Computed values

compound	symmetry	theory	remark	result	experimental value
BiBaF6	P42/mcm, no. 132	hybrid DFT (HSE06)	-	maximum magnitude of the atomic-sphere moment μ(Bi) 0.15 Bohr magnetons; maximum magnitude of the atomic-sphere moment μ(F) 0.12 Bohr magnetons	-
AlCaF6	Fm-3m, no. 225	hybrid DFT (HSE06)	-	maximum magnitude of the atomic-sphere moment μ(F) 0.17 Bohr magnetons	-
Rb6PaO6	R-3	hybrid DFT (HSE06)	-	maximum magnitude of the atomic-sphere moment μ(O) 0.36 Bohr magnetons	-
NpBaCs2O6	Fm-3m, no. 225	hybrid DFT (HSE06)	-	maximum magnitude of the atomic-sphere moment μ(O) 0.16 Bohr magnetons	-
Cu2O2F	C2/c	hybrid DFT (HSE06)	-	maximum magnitude of the atomic-sphere moment μ(Cu) 0.67 Bohr magnetons	-
Ag3Li4RbF12	Im-3, no. 204	hybrid DFT (HSE06)	-	maximum magnitude of the atomic-sphere moment μ(Ag) 0.47 Bohr magnetons	-
Na3Tl2CaO6	C2/m	hybrid DFT (HSE06)	-	maximum magnitude of the atomic-sphere moment μ(O) 0.28 Bohr magnetons	-
RhPdO3	Cmmm, no. 65	hybrid DFT (HSE06)	-	maximum magnitude of the atomic-sphere moment μ(O) 0.31 Bohr magnetons; maximum magnitude of the atomic-sphere moment μ(Rh) 0.31 Bohr magnetons	-
Rh6La4O19	I23, no. 197	hybrid DFT (HSE06)	-	maximum magnitude of the atomic-sphere moment μ(Rh) 0.77 Bohr magnetons; maximum magnitude of the atomic-sphere moment μ(O) 0.25 Bohr magnetons	-
rubidium cobalt fluoride (RbCoF3)	Cmcm, no. 63	hybrid DFT (HSE06)	-	maximum magnitude of the atomic-sphere moment μ(Co) 2.65 Bohr magnetons	RbCoF3 (phase not stated): ordered moment = 3 μB (for Co, 4.2 K)
NiLiRb2Cl6	P-3m1, no. 164	hybrid DFT (HSE06)	-	maximum magnitude of the atomic-sphere moment μ(Ni) 1.26 Bohr magnetons	-
Ag2FeO4	Fddd	hybrid DFT (HSE06)	-	maximum magnitude of the atomic-sphere moment μ(Fe) 3.85 Bohr magnetons; maximum magnitude of the atomic-sphere moment μ(Ag) 0.37 Bohr magnetons	-
Cr2InBaO8	P-3, no. 147	hybrid DFT (HSE06)	-	maximum magnitude of the atomic-sphere moment μ(Cr) 0.77 Bohr magnetons	-
VTbO3	P21/c, no. 14	hybrid DFT (HSE06)	4f moments left out	maximum magnitude of the atomic-sphere moment μ(V) 1.50 Bohr magnetons	VTbO3 (orthorhombic perovskite, Pnma): ordered moment = 1.3 μB (for V, neutron diffraction)
FeCoY2O6	C2/m, no. 12	hybrid DFT (HSE06)	-	maximum magnitude of the atomic-sphere moment μ(Fe) 3.97 Bohr magnetons; maximum magnitude of the atomic-sphere moment μ(Co) 0.13 Bohr magnetons	-
NiScS2	P3m1	hybrid DFT (HSE06)	-	maximum magnitude of the atomic-sphere moment μ(Ni) 0.95 Bohr magnetons	-
Fe2NiKCl8	C2/m, no. 12	hybrid DFT (HSE06)	-	maximum magnitude of the atomic-sphere moment μ(Fe) 4.05 Bohr magnetons; maximum magnitude of the atomic-sphere moment μ(Ni) 1.66 Bohr magnetons; maximum magnitude of the atomic-sphere moment μ(Cl) 0.19 Bohr magnetons	-
K2NiI2Br2	Fmmm	hybrid DFT (HSE06)	-	maximum magnitude of the atomic-sphere moment μ(Ni) 1.63 Bohr magnetons	-
Ca5(AsO4)3(O2)	P63/m	hybrid DFT (HSE06)	-	maximum magnitude of the atomic-sphere moment μ(O) 0.35 Bohr magnetons	-
Cs3CuHg2Cl9	P-3m1	hybrid DFT (HSE06)	-	maximum magnitude of the atomic-sphere moment μ(Cu) 0.67 Bohr magnetons	-
Cu7O4(TeO4)2(SO4)2	P-1	hybrid DFT (HSE06)	-	maximum magnitude of the atomic-sphere moment μ(Cu) 0.74 Bohr magnetons; maximum magnitude of the atomic-sphere moment μ(O) 0.32 Bohr magnetons	-
Rb5P2Br2	Cmce, no. 64	hybrid DFT (HSE06)	-	maximum magnitude of the atomic-sphere moment μ(P) 0.14 Bohr magnetons	-
V2NaCl8	C2/m, no. 12	hybrid DFT (HSE06)	-	maximum magnitude of the atomic-sphere moment μ(V) 1.65 Bohr magnetons	-
MnRbH2Cl8	P-1, no. 2	hybrid DFT (HSE06)	-	maximum magnitude of the atomic-sphere moment μ(Mn) 3.14 Bohr magnetons; maximum magnitude of the atomic-sphere moment μ(Cl) 0.41 Bohr magnetons	-
NpRb4O6	R-3c, no. 167	hybrid DFT (HSE06)	-	maximum magnitude of the atomic-sphere moment μ(O) 0.15 Bohr magnetons	-
Rh4Cu3CaO12	Im-3, no. 204	hybrid DFT (HSE06)	-	maximum magnitude of the atomic-sphere moment μ(Rh) 0.51 Bohr magnetons	-
Pa2CHTe2	Ibam, no. 72	hybrid DFT (HSE06)	-	maximum magnitude of the atomic-sphere moment μ(Pa) 0.68 Bohr magnetons	-
LaAg2Cs3F9	P-3m1, no. 164	hybrid DFT (HSE06)	-	maximum magnitude of the atomic-sphere moment μ(Ag) 0.34 Bohr magnetons; maximum magnitude of the atomic-sphere moment μ(F) 0.18 Bohr magnetons	-
Ni3Cr2VP6O24	R3, no. 146	hybrid DFT (HSE06)	-	maximum magnitude of the atomic-sphere moment μ(Cr) 2.69 Bohr magnetons; maximum magnitude of the atomic-sphere moment μ(Ni) 2.10 Bohr magnetons; maximum magnitude of the atomic-sphere moment μ(O) 0.16 Bohr magnetons	-
PtCaSbO6	P-31c, no. 163	hybrid DFT (HSE06)	-	maximum magnitude of the atomic-sphere moment μ(Pt) 0.38 Bohr magnetons; maximum magnitude of the atomic-sphere moment μ(O) 0.22 Bohr magnetons	-
MnCaKBr6	P-31c, no. 163	hybrid DFT (HSE06)	-	maximum magnitude of the atomic-sphere moment μ(Br) 0.13 Bohr magnetons	-
MgNa3F6	R-3, no. 148	hybrid DFT (HSE06)	-	maximum magnitude of the atomic-sphere moment μ(F) 0.18 Bohr magnetons	-